First-principles data

monoclinic ScNbO4 (C2/c)
functional: r2SCAN
ρ: 5.094 g/cm^3
average nearest-neighbor distance: 1.928 Å
cell length a: 6.864 Å
unit cell dimension b: 10.55 Å
unit cell dimension c: 4.955 Å
cell angle beta (conventional cell): 132.8 deg